DFT results

monoclinic ZrTaMoWSi$_8$ (space group #3) by PET-OMAD-S (machine-learned potential) → VRH shear modulus G 111.9 GPa, aggregate Young's modulus Y (VRH) 276.4 GPa, maximum zone-centre phonon frequency ω$_{max}$ of the modelled cell 427.3 cm^-1, ΔH$_{mix}$ relative to ZrTaW$_2$Si$_8$ (C222) and ZrTaMo$_2$Si$_8$ (C222) -0.278 meV/atom
Zn3SSe2 (space group R3) by Stillinger-Weber (force field) → V/N 21.9 Å^3/atom